{"formula": "Hf2BiNaO6", "sg": "P4/mmm", "case": "under 5 GPa", "xc": "PET-OMAD-S (machine-learned potential)", "V/N [Å³ per atom]": 13.1}
{"formula": "ordered Sb2S1.5Te1.5", "sg": "C2/m", "xc": "PET-OMat-S+D3(BJ) (machine-learned potential)", "bulk modulus B0 [GPa]": 32}
{"formula": "PbCaO3", "sg": "I4/mcm", "xc": "WC", "remark": "doubtful: the gap is so narrow that the bands may be inverted", "me* [m0]": 0.16}
{"formula": "Mg2Mn3AlSe8", "sg": "R-3m", "xc": "DFT (PBEsol)", "electronic DOS in a window of about ±0.4 eV centered on the Fermi energy [states/eV per atom]": 0.401, "spin polarization P close to the Fermi level [%]": 49.33, "largest atomic spin magnetic moment [Bohr magnetons]": 3.704}
{"formula": "CoNiB2", "sg": "I-4m2", "xc": "DFT (r2SCAN)", "calculated energy gap [eV]": 0.00}
{"formula": "Al2NiPt", "sg": "P21", "case": "(010) plane strained biaxially by +1.6%", "xc": "DFT (PBEsol)", "strain energy per atom [meV/atom]": 6.390, "average of the two in-plane principal stresses (tension taken as positive) [GPa]": 4.776}
{"formula": "Pb2CdMgO4", "sg": "I4mm", "case": "(001) plane strained biaxially by +1.6%", "xc": "rVV10", "V/N [Å³ per atom]": 18.5}
{"formula": "AlCuO2", "sg": "P4/mmm", "xc": "DFT-LDA", "average Fermi velocity [10⁵ m/s]": 1.817}
{"formula": "FeBS3", "sg": "R-3c", "xc": "DFT (PBE)", "ΔHf [eV per atom]": -0.27}
{"formula": "CuMgO2", "sg": "Amm2", "case": "in the MgSnO2 lattice", "xc": "PBE+D3(BJ)", "electronic DOS in a window of about ±0.2 eV centered on the Fermi energy [states/eV per atom]": 0.594, "average Fermi velocity [10⁵ m/s]": 2.320, "spin polarization P close to the Fermi level [%]": -46.61, "largest atomic spin magnetic moment [Bohr magnetons]": 0.348}
{"formula": "W4S5Se3", "sg": "Cm", "case": "Cm order with 50% unlike pairs", "xc": "HSE06@PBE", "calculated direct gap Eg,dir [eV]": 1.875}
{"formula": "InScO3", "sg": "P63/mmc", "xc": "DFT (r2SCAN)", "V/N [Å³ per atom]": 12.9}
{"formula": "rock salt YP", "sg": "Fm-3m", "xc": "DFT (PBEsol)", "electronic DOS in a window of about ±0.2 eV centered on the Fermi energy [states/eV per atom]": 0.115}
{"formula": "ordered In0.5Al0.5N", "sg": "P3m1", "case": "(0001) plane strained biaxially by +4.5%", "xc": "HSE06@PBE", "calculated direct gap Eg,dir [eV]": 1.786, "observed": "In0.5Al0.5N (alloy, wurtzite, P63mc): optical gap 2.56 eV (film, sputtered on sapphire, degenerate n-type 10^20-10^21 cm-3, Burstein-Moss shifted)"}
{"formula": "Ta2LiRbO6", "sg": "Amm2", "xc": "HSE06@PBE", "calculated energy gap [eV]": 4.28}
{"formula": "Be3ZnS2Te2", "sg": "R3m", "xc": "PBEsol+D3(BJ)", "V/N [Å³ per atom]": 18.7}
{"formula": "PtPdTe2", "sg": "P-3m1", "xc": "DFT (PBEsol)", "length of lattice vector a [Å]": 4.184, "c-axis length [Å]": 5.599, "ρ_calc [g/cm³]": 10.89, "mean NN distance [Å]": 2.779}
{"formula": "WMoSe3Te", "sg": "P3m1", "xc": "DFT (PBE)", "remark": "doubtful: it includes the strain energy of another functional's geometry", "ΔHf [eV per atom]": -0.45}
{"formula": "TiTaAl6", "sg": "C2/m", "xc": "DFT (PBE)", "length of lattice vector a [Å]": 9.436, "unit-cell parameter b [Å]": 3.846, "c-axis length [Å]": 7.693, "ρ_calc [g/cm³]": 5.091, "mean NN distance [Å]": 2.714, "∠(a, c) of the conventional cell [deg]": 114.1}
{"formula": "TiS2", "case": "nanosheet, in the TiSe2 lattice", "xc": "DFT (r2SCAN)", "mean NN distance [Å]": 2.456, "thickness between the outermost atoms [Å]": 2.694, "average S-site bond length (3 nearest neighbors) [Å]": 2.456}
{"formula": "RhCoLi2O4", "sg": "C2/m", "xc": "SCAN", "calculated direct gap Eg,dir [eV]": 1.776}
{"formula": "TiSrO3", "sg": "P4mm", "xc": "GLLB-SC", "me* [m0]": 0.71, "observed": "TiSrO3 (Pm-3m): electron mass 1.3 m_e (density-of-states, degenerate n-type, Schottky barrier tunnelling)"}
{"formula": "WMo5N6", "sg": "C2/m", "xc": "PET-OMAD-S (machine-learned potential)", "V/N [Å³ per atom]": 9.8}
{"formula": "MoVS3Se", "sg": "P3m1", "xc": "PBE+D3(BJ)", "ρ_calc [g/cm³]": 5.076, "mean NN distance [Å]": 2.392, "length of lattice vector a [Å]": 3.177, "c-axis length [Å]": 12.05, "average V-site bond length (6 nearest neighbors) [Å]": 2.404}
{"formula": "CuCsCl2", "sg": "Cmcm", "xc": "DFT (PBE)", "me* [m0]": 0.36}
{"formula": "TiGe", "sg": "Fm-3m", "xc": "MACE-MPA-0 (machine-learned potential)", "remark": "without LO-TO splitting", "maximum zone-center phonon frequency (no LO-TO splitting) [cm⁻¹]": 255}
{"formula": "FeHgBa2S4", "sg": "P4/mmm", "case": "(110) plane strained biaxially by +1%", "xc": "DFT (r2SCAN)", "remark": "doubtful: it includes the strain energy of another functional's geometry", "strain energy per atom [meV/atom]": -5.976}
{"formula": "GaAlNd2O6", "sg": "R-3", "case": "(0001) in-plane biaxial strain of +3%, no out-of-plane cell relaxation", "xc": "PW91", "calculated energy gap [eV]": 0.00}
{"formula": "Sn2InAg5", "sg": "Pmm2", "case": "(010) plane strained biaxially by +1.6%", "xc": "DFT (PBE)", "length of lattice vector a [Å]": 4.951, "unit-cell parameter b [Å]": 6.255, "c-axis length [Å]": 5.399, "ρ_calc [g/cm³]": 8.854, "mean NN distance [Å]": 3.006, "shortest In–X distance (X in the first shell) [Å]": 3.001}
{"formula": "NbSnBa2O6", "sg": "P4/mmm", "xc": "DFT (r2SCAN)", "remark": "doubtful", "electronic DOS in a window of about ±0.2 eV centered on the Fermi energy [states/eV per atom]": 0.236}
{"formula": "ordered Mg0.5Zn0.5O", "sg": "R-3m", "case": "uniaxially strained by -1.5% along [11-20]", "xc": "rigid-ion Morse (force field)", "strain energy per atom [meV/atom]": 1.834, "axial stress under uniaxial loading (tensile positive) [GPa]": -4.266}
{"formula": "AlGaO3", "sg": "R32", "case": "ordered, space group R32, 75% unlike pairs", "xc": "SevenNet-0 (machine-learned potential)", "V/N [Å³ per atom]": 9.4}